CaTi2O4 in I41/a
functional: r2SCAN+U
net spin moment: 0.00 μB/atom